First-principles data

compound; symmetry; case; functional; nearest-neighbour distance d_NN of C (neighbour: As), charge +1 [Å]; Δr(C) from the lattice site, q = +1 [Å]; nearest-neighbour distance d_NN of C (neighbour: As), charge 0 [Å]; Δr(C) from the lattice site, q = 0 [Å]; nearest-neighbour distance d_NN of C (neighbour: As), charge -1 [Å]; Δr(C) from the lattice site, q = -1 [Å]
ordered AlSb0.125As0.875; F-43m; point defect C_{Al}, ordered alloy, 16e site, 3 As + 1 Sb neighbours at a mean 2.49 Å; DFT-r2SCAN; 2.10; 0.04; 2.13; 0.04; 2.19; 0.02